[In(H2O)6]3+ = [In(OH)(H2O)5]2+ + H+ (aqueous); DLPNO-CCSD(T)/CBS//B3LYP-D4 plus ωB97M-V/SMD solvation with no outer waters and a literature proton hydration energy (remark: the same calculation in ωB97M-V/SMD missed its lab check; the method's mean absolute error on like measurements is 4.4 log units); pKa value at 25 °C: -1.1
amorphous SiO2 surface bearing 4.1 OH groups per nm², reaction [C5H13O2Si]* + Ru(dmbd)(CO)3 → [C5H13O2Si]Ru(dmbd)(CO)2* + CO (Ru(dmbd)(CO)3 = tricarbonyl(2,3-dimethylbutadiene)ruthenium) at a full inhibitor layer of trimethoxy(propyl)silane (bound by Si(nPr)(OMe)3 + H* → SiC5H13O2* + CH4O; 2.8 per nm²), less one molecule per cell,, 1.45 nm² cell; HSE06-D3(BJ)//r²SCAN+rVV10 (remark: not checked against measurements; an unconfirmed saddle; one patch of a glass that a learned potential made; the slab has a lower form); TS energy relative to separated reactants: 1.20 eV; activation barrier relative to the adsorbed state: 2.12 eV
polar orthorhombic (Pca21) Hf0.5Zr0.5O2 with Al on 6.25% of the cation sites and compensating vacancies on 1.56% of the O sites, (001) film at 0% biaxial strain, one quasi-random Hf15Zr15Al2O63 cell, uniform polarization reversal with the polar and spacer layers swapping roles; HSE06 on r²SCAN+rVV10 geometries (remark: not checked against measurements); ferroelectric switching barrier: 28.6 meV per formula unit
TiN(111), with a full layer of O in the places of the next N, and H on one O in three, carrying the product of O-H* + MoO2Cl2 → O-MoO2Cl* + HCl, reaction MoO2Cl* + H2 → MoHO2* + HCl, 0.93 nm² cell, gas at 10 Pa; transition-state theory on rev-vdW-DF2//r²SCAN+rVV10 (remark: not checked against measurements; a structure isn't fully relaxed; includes a surface proton's move; with estimated vibrations); Arrhenius Ea of the reaction from the adsorbed state at 250 °C: 1.40 eV; log10 k_fwd (k_fwd in s⁻¹, adsorbed reactant) at 250 °C: -1.7
trigonal ditantalum nitride [P-31m], O at a vacancy trap on the N sublattice, the lowest of the inequivalent N sites, O next to 6 Ta, including the vacancy's formation, O taken from O2 gas, removed N referred to the pure element; r2SCAN (remark: not checked against measurements); energy of solution ΔE_sol (ZPE not included): -0.31 eV; ZPE-corrected solution energy: -0.28 eV
Mg3FeAl9Si5 [P-62m], r2SCAN structure; r²SCAN + Boltzmann transport with a constant mean free path (remark: this method missed its lab check); ordinary Hall effect (OHE) coefficient in a weak a-axis magnetic field at 295 K (negative for electrons): 5.96 ×10⁻¹⁰ m³/C; low-field ordinary Hall coeff. (295 K, B ∥ c, n-type negative): -5.01 ×10⁻¹⁰ m³/C; direction-averaged ordinary low-field Hall coefficient RH at 295 K (negative for electrons): 2.30 ×10⁻¹⁰ m³/C
homogeneous gas reaction in which MoO2Br2 and SiH2I2 swap ligands to yield MoO2BrI and SiH2BrI; ωB97M-V//ωB97X-D3(BJ) (remark: not checked against measurements); 298 K activation enthalpy for the singlet channel measured from the separated-reactant asymptote: 95.7 kJ/mol
bare InN(10-10), reaction In(CH3)3(g) → In(CH3)2* + CH3* (dissociative adsorption; In(CH3)2 goes to the N atom and CH3 to the In atom) at two bonded surface atoms (bare In and bare N), 1.61 nm² cell; RPBE//r²SCAN+rVV10 (remark: not checked against measurements); adsorption energy prior to reaction, negative for binding: -0.45 eV; reaction energy relative to the separated reactants: -1.27 eV
wurtzite GaN [P63mc], interstitial Zn, charge +2; PBEsol; interatomic distance r between Zn and its 4th–6th closest N atoms: 2.55 Å; radial spring constant between zinc and the 4th to 6th closest nitrogen atoms: -0.3 eV/Å²
adsorbed Ru(CH2CHCHCH2) on Ru(10-11); r²SCAN+rVV10//rev-vdW-DF2 (remark: the same calculation in rev-vdW-DF2 missed its lab check); formation energy, ΔE_form, using solid Ru, CH4 gas and H2 gas as references: 3.21 eV
(001)-oriented freestanding β-Ga2O3 (C2/m) film 6 cation layers thick, indexed on a 12.2 × 3.0 × 5.8 Å cell, 2×1 cell, with 1 H2O taken up on each face per 37 Å² cell; r²SCAN on r²SCAN+rVV10 geometries (remark: not checked against measurements); energy relative to the bulk β (C2/m) phase and free H2O at 0 K: 120.9 meV per cation
β-silicon nitride, substitutional Hf on the Si site next to substitutional Mg on the Si site (HfSi–MgSi), charge 0, C1 symmetry, local vibrational mode: the 4th highest of 4, mostly of atoms other than the defect's Mg, in a phonon gap; r2SCAN (remark: may lie within the host's longitudinal optical band); mode KE fraction on one nearby N: 0.44; fractional contribution to the kinetic energy of the mode from one nitrogen atom located 2.10 Å from the defect magnesium: 0.32
(101) surface of anatase (I41/amd) TiO2, with water at a chemical potential of -1.0 eV from a free molecule's energy at 0 K, lowest termination found; r²SCAN+rVV10 (remark: not checked against measurements); water coverage: 2.6 H2O per nm²
gas-phase reaction Hf(iBu)(NMe2)3 → Hf(NMe2)3 + iBu; PBE0-D3(BJ); Hf-C bond distance to the departing ligand in the reactant complex: 2.247 Å; total Wiberg-Mayer bond order to the dissociating ligand: 0.77; relaxed stretching force constant of the bond being broken: 171 N/m; QTAIM charge of the leaving ligand in the reactant: -0.60 e; unrelaxed electronic dissociation energy: 362 kJ/mol
m-hafnia, B interstitial (B_{i}), net spin 0 μB at charge -1 and 1 μB at charge -2; DD-r²SCAN (remark: a lower electronic state was found; one charge is never the lowest (negative U); from an extrapolated curve; such values missed their lab check); Franck–Condon relaxation energy in charge state -2 after a vertical transition from charge state -1: 1.48 eV; Huang–Rhys factor on the q = -2 potential energy surface, starting from the q = -1 structure: 39
the gas-phase dissociative ionization e⁻ + MoO(Me-amd) → Mo(Me-amd)⁺ + O + 2 e⁻, Me-amd: N,N'-dimethylacetamidinato; CCSD(T)//ωB97X-D3(BJ) (remark: not checked against measurements; some of this molecule's thresholds have a large triples correction); Eth (thermochemical, 0 K): 12.55 eV
gas-phase reaction Al(EtCp)I2 → AlI2 + EtCp; ωB97M(2)//PBE0-D3(BJ) (remark: not checked against measurements); molar reaction enthalpy at 298 K: 329.1 kJ/mol
wurtzite beryllium oxide, substitutional Sb on the Be site (SbBe); HSE06 (remark: not converged with the cell's size; a charge may not be stable; the host's gap may be too narrow); trap level Et − Ev (4−/3−): 8.86 eV; trap depth Ec − Et (4−/3−): 0.71 eV
amorphous MoO3 surface bearing 4.1 OH groups per square nanometer, a model of the native oxide on Mo metal, reaction Ru(tmm)(CO)3 → Ru(tmm)(CO)2* + CO (Ru(tmm)(CO)3 = tricarbonyl(trimethylenemethane)ruthenium) at a full inhibitor layer of 3-hexyne (bound by hexyne + H* → C6H11*; 2.7 per nm²), 1.46 nm² cell; r²SCAN+rVV10 (remark: not checked against measurements; an unconfirmed saddle; one patch of a glass that a learned potential made); TS energy relative to separated reactants: 1.41 eV; activation barrier relative to the adsorbed state: 1.94 eV; inhibitor-induced shift in transition-state energy (inhibited minus uninhibited surface, each at its best site): 0.25 eV
W monomer on Cu(100); r²SCAN+rVV10 (remark: functionals disagree on its spin); energy change on exchange with a surface atom: -1.316 eV
zircon (ZrSiO4), As hopping between interstitial positions, path: the lowest for long-range travel along one line, charge -1; r2SCAN (remark: a rival form or path lies close; not checked against measurements); migration energy Em at ΔV/V0 = -1.5% (hydrostatic): 0.652 eV; migration energy Em at ΔV/V0 = +1.5% (hydrostatic): 0.558 eV; migration energy at -2% biaxial strain in the (001) plane: 0.726 eV; migration energy at +2% biaxial strain in the (001) plane: 0.422 eV; migration energy at -1% strain under uniaxial stress along [100], most favorable orientation: 0.675 eV; migration energy at +1% strain under uniaxial stress along [100], most favorable orientation: 0.602 eV
dissociation of adsorbed CH3NC(CH2)N into CH2NC(CH2)N* and H* on Si-terminated NiSi2(111); rev-vdW-DF2 (remark: this method missed its lab check); barrier height from the adsorbed reactant to the transition state: 1.25 eV
polar orthorhombic (Pca21) ZrO2 with Zn on 6.25% of the cation sites and compensating vacancies on 3.12% of the O sites, stress-free, one quasi-random Zr30Zn2O62 cell; r2SCAN; mean strain-clamped static permittivity, electronic plus ionic: 27.2; static dielectric constant for E ∥ a (long axis), clamped cell: 21.4; clamped static relative permittivity along b: 27.4; polar-axis (c) static dielectric constant, strain-clamped: 32.9
CH3C(ads) layer on NiSi(010) (Ni/Si-term., b < a < c), 1.16 nm² cell; rev-vdW-DF2; φ (coverage 0.9 nm⁻²): 4.79 eV; average Bader charge per adsorbate at a coverage of 0.9 nm⁻²: -1.45 e; φ (coverage 1.7 nm⁻²): 4.58 eV; average Bader charge per adsorbate at a coverage of 1.7 nm⁻²: -1.45 e; φ (coverage 3.5 nm⁻²): 4.19 eV; average Bader charge per adsorbate at a coverage of 3.5 nm⁻²: -1.44 e
L10 TiAl(111) roughened by a half-monolayer strip of its own atoms between two straight steps, steps about 14.8 Å apart, 83 Å² surface cell; r2SCAN (remark: not checked against measurements; a lower electronic state was found but not used); share of surface-reflected electrons that conserve k∥: 0.37; R_inter (fraction of electrons reflected into another band): 0.05
gaseous GeH2(OH2), name: aquadihydridogermanium; ωB97X-D3(BJ); zero-point energy EZP: 1.039 eV; lowest harmonic frequency: 115 1/cm; highest vibrational frequency in the harmonic approximation: 3922 1/cm
underdense amorphous InGaZnO4 of density 5.53 g/cm³, O atom (bonded to 1 In, 1 Ga and 2 Zn; 3.81 Å from the defect) at interstitial H (charge -1; as a hydroxyl; nearest metals Zn at 2.4 Å, Zn at 2.5 Å, Zn at 2.7 Å, In at 3.2 Å and Ga at 3.3 Å); LAK on r²SCAN geometries (remark: such values missed their lab check; a learned potential made the glass; it may ionize in a larger cell; metals trap two of the electrons, and in HSE06 such forms are almost never as stable as charge +1; includes a lasting rearrangement of the glass); ¹⁷O quadrupole coupling constant (C_Q): -2.37 MHz
a-In–Ga–Zn–O with cation ratio In:Ga:Zn = 1:1:2, Zn atom (neighbours O at 1.90, 1.94, 1.98 and 2.07 Å; nearest metal Zn at 2.92 Å), defect-free, quenched sample 2; HSE06 ΔSCF on r²SCAN geometries (remark: not checked against measurements; a learned potential made the glass); zinc 2p core-level binding energy minus its mean value in the film without defects: -0.54 eV
boron–strontium neutral-atom pair in isolation, lowest electronic state found, positive if the Sr end is positive; scalar-relativistic r²SCAN; dipole moment at R = 0.9 Å: 4.04 D; dipole moment at R = 1 Å: 4.86 D; dipole moment at R = 1.1 Å: 5.62 D; dipole moment at R = 1.2 Å: 6.24 D; dipole moment at R = 1.3 Å: 6.65 D; dipole moment at R = 1.4 Å: 6.87 D
dissociation of adsorbed N(CH3)3 into CH3N(CH2)CH3* and H* on Al-terminated Al3Ta(110); r²SCAN+rVV10//rev-vdW-DF2 (remark: the same calculation in rev-vdW-DF2 missed its lab check); barrier height from the adsorbed reactant to the transition state: 1.55 eV; ETS relative to the gas-phase reactant: 0.38 eV
gas-phase dissociative electron attachment e⁻ + iPrNH2 → NHiPr⁻ + H, parent molecule: isopropylamine; PBE0-D3(BJ)//ωB97X-D3(BJ) (remark: not checked against measurements); Eth (thermochemical, 0 K): 3.50 eV
polar orthorhombic (Pca21) HfO2 with Al on 6.25% of the cation sites and compensating vacancies on 1.56% of the O sites, (111) film at -1% biaxial strain, one quasi-random Hf30Al2O63 cell, uniform polarization reversal through the tetragonal structure; r²SCAN+rVV10 (remark: the tetragonal structure is distorted); mean distance moved by the anions relative to the cations: 0.477 Å; effective charge of an anion over its travel: -1.95 e